Computed values

| formula | space group | case | theory | remark | result |
|---|---|---|---|---|---|
| ferroelectric LiNbO3 | R3c | Si substituting for Li, 25% Si | PBEsol+SOC | - | net magnetic moment of the simulation cell (spin only) 2.987 Bohr magnetons; highest spin magnetic moment among all atomic sites 0.942 Bohr magnetons; maximum magnitude of the site-projected orbital moment 0.052 Bohr magnetons |
| CsFeF4 | P4/nmm | neutral iron vacancy, supercell of 24 atoms | DFT (PBEsol) | not the ground state | net magnetic moment of the simulation cell (spin only) 13.98 Bohr magnetons; highest spin magnetic moment among all atomic sites 4.137 Bohr magnetons |
| Al6BP7 | R3m | selenium-for-phosphorus substitution (site 4 of 7), substitution level 1/21 | DFT (PBEsol) | doubtful | net magnetic moment of the simulation cell (spin only) 0.381 Bohr magnetons; highest spin magnetic moment among all atomic sites 0.008 Bohr magnetons |
| La3NiAlS7 | P63 | As substituting for S (site 3 of 3), 1 in 28 | optB88-vdW | not the ground state; doubtful: the moment doesn't fit the electron count, so bands are partly filled on this k-mesh | net magnetic moment of the simulation cell (spin only) 8.128 Bohr magnetons; highest spin magnetic moment among all atomic sites 1.182 Bohr magnetons |